First-principles data

With DFT (LDA), we obtain for ordered Mg0.5Zn0.5O (P3m1, #156) (+1.5% (0001) biaxial strain) a volume per atom of 12 Å³ per atom.
With SevenNet-0 (machine-learned potential), we obtain for Li2Cd2NP (R3m, #160) a volume per atom of 16 Å³ per atom.
With DFT (PBE), we obtain for PdGe (palladium monogermanide) (P63/mmc, #194) (remark: doubtful) a mean carrier speed at the Fermi energy of 6.579 10⁵ m/s.
With DFT (r2SCAN), we obtain for ordered Sc0.75Al0.25N (P4/mmm, #123) a bulk elastic modulus of 217 GPa.
Calculations on NaBSe2 (P3m1, #156) with hybrid DFT (HSE06) yield a calculated band-gap energy of 0.3 eV.
With PBE+U, we obtain for MnGaSe2I (P2/m) a max. atomic spin moment ms of 4.510 μB.
With DFT (r2SCAN), we obtain for Y2GeSiO7 (Cm, #8) (remark: doubtful: it includes the strain energy of another functional's geometry) a formation energy of -3.2 eV/atom.
Calculations on Pb2SSe (P3m1) with DFT (LDA) yield a lowest zone-centre optic mode frequency (negative when imaginary) of 15.70 cm^-1.